Calculated properties

formula; symmetry; case; theory; remark; result
Mn1 Nb1 Te4; P2/m; lattice parameters set to IrMnTe4 values; DFT-LDA; -; "average DOS within approximately ±0.2 eV of the Fermi level 0.829 states/eV per atom; electron spin polarization in an energy window around EF -13.08 %; largest on-site spin moment 3.158 μB"
C1 N3 Nb1 Ta3; Pm; -; v2-sregTM; -; average DOS within approximately ±0.2 eV of the Fermi level 0.413 states/eV per atom
Ba1 O6 Rh2; P-31m; -; hybrid DFT (HSE06); -; "average DOS within approximately ±0.2 eV of the Fermi level 0.094 states/eV per atom; G_Hill 35.83 GPa; aggregate Young's modulus Y (VRH) 95.76 GPa; elastic modulus C11 215.6 GPa; elastic modulus C12 130.3 GPa; elastic modulus C13 47.87 GPa"
ScTiW; Imma; -; hybrid DFT (HSE06); -; average DOS within approximately ±0.2 eV of the Fermi level 1.258 states/eV per atom
C4 Mo1 Nb2 Ta1; Pmm2; -; DFT (PBEsol); -; "average DOS within approximately ±0.2 eV of the Fermi level 0.411 states/eV per atom; G_Hill 215.7 GPa; aggregate Young's modulus Y (VRH) 532.8 GPa; VRH Poisson's ratio 0.235; longitudinal wave velocity of the polycrystalline aggregate 7.956 km/s; polycrystalline transverse sound velocity 4.683 km/s"
C1 Hf1 Si1 V1; Pmn21; lattice parameters set to HfTiCSi values; v2-sregTM; -; average DOS within approximately ±0.2 eV of the Fermi level 0.644 states/eV per atom
Co1 In2 Ir3 Zr2; C222; -; DFT (r2SCAN); -; average DOS within approximately ±0.2 eV of the Fermi level 0.282 states/eV per atom
Ag1 Ni1 Ti2; P4/mmm; lattice parameters set to Sc2NiAg values; vdW-DF-cx; -; "average DOS within approximately ±0.2 eV of the Fermi level 1.624 states/eV per atom; average electron speed at the Fermi level 1.873 10⁵ m/s; electron spin polarization in an energy window around EF 32.91 %; largest on-site spin moment 0.669 μB"
Ga1 La1 N1 Pt1; P4/nmm; -; DFT-LDA; -; average DOS within approximately ±0.2 eV of the Fermi level 0.321 states/eV per atom
CaYNi2; P4/mmm; on the lattice of CaYPt2; SG4; -; "average DOS within approximately ±0.2 eV of the Fermi level 0.609 states/eV per atom; average electron speed at the Fermi level 4.377 10⁵ m/s"
AgInTe2 (silver indium telluride); R3m; -; hybrid DFT (HSE06); -; average DOS within approximately ±0.2 eV of the Fermi level 0.067 states/eV per atom
Mg1 Rh4 Sc1; F-43m; -; WC; -; average DOS within approximately ±0.2 eV of the Fermi level 0.784 states/eV per atom
Ga1 Ta1; Cmmm; -; DFT (r2SCAN); doubtful; average DOS within approximately ±0.2 eV of the Fermi level 0.348 states/eV per atom
C1 Ta1 Zr1; R3m; -; LDA (VWN); -; "average DOS within approximately ±0.2 eV of the Fermi level 0.643 states/eV per atom; average electron speed at the Fermi level 3.981 10⁵ m/s"
Pd2SSe; P-4m2; -; DFT (PBEsol); -; "average DOS within approximately ±0.2 eV of the Fermi level 0.321 states/eV per atom; average electron speed at the Fermi level 2.080 10⁵ m/s; G_Hill 15.82 GPa; aggregate Young's modulus Y (VRH) 45.14 GPa; elastic modulus C11 133.0 GPa; elastic modulus C12 55.51 GPa"
Ge5 S4 Te1; I-4m2; -; hybrid DFT (HSE06); doubtful: it relaxed to a cell whose proportions differ from the given one's by over 8%; average DOS within approximately ±0.2 eV of the Fermi level 0.317 states/eV per atom